When MgPd<sub>2</sub> in Pnma, No. 62 is calculated with phonons alone in r2SCAN, at 300 K, the electron MFP at 300 K (r²SCAN, incl. SOC correction if any) is 39.0 nm and the resistivity due to electron-phonon scattering at 300 K is 4.90 μΩ·cm.

When Sc6ZrS8 in Fm-3m is calculated with phonons alone in r2SCAN, at 300 K, the electron MFP at 300 K (r²SCAN, incl. SOC correction if any) is 2.6 nm and the resistivity due to electron-phonon scattering at 300 K is 59.10 μΩ·cm.